Computed values

ωB97M-V/SMD//B3LYP-D4 gives the aqueous cleavage of the Si-N bond of Si(NHSiH3)(NH2)2-NHSiH3 (a cluster model of silicon nitride) by F⁻ (3 further explicit waters, etchant at 1 mol/L, associative path) (remark: this method missed its lab check) a complexation free energy at 25 °C (reactant complex minus separated reactants) of 25.0 kJ mol⁻¹, a Gibbs free energy change at 25 °C from the separated reactants to transition state 1 (Si-F bond-forming step) of 53.3 kJ mol⁻¹, a Gibbs free energy of the first intermediate (adduct) relative to the separated reactants at 25 °C of 43.5 kJ mol⁻¹, a Gibbs energy ΔG of the 2nd intermediate (addition complex) relative to the infinitely separated reactants at 25 °C of 71.0 kJ mol⁻¹, a Gibbs free energy change from the isolated reactants to transition state 3 (silicon–nitrogen bond scission) at 25 °C of 79.9 kJ mol⁻¹ and a Gibbs energy ΔG of the post-reactive complex relative to the reactants at infinite separation (25 °C) of 14.1 kJ mol⁻¹.